Simulation summary

Q: What does BEEF-vdW give for a neutral Te vacancy (site 4 of 4) in W2MoSe2Te4 (space group P3m1) (36-atom cell)?
A: The computed max. energy gap near EF is 0.210 eV and the computed energy of the lowest unoccupied state relative to the highest occupied state is 0.210 eV.

Q: What does HSE06 give for a K atom occupying a Cs lattice site (next to 1 Cl and 5 I) in ordered CsCl₀.₂₅I₀.₇₅ (space group Cmmm) (1 in 16)?
A: The computed max. energy gap near EF is 4.795 eV and the computed energy of the lowest unoccupied state relative to the highest occupied state is 4.795 eV.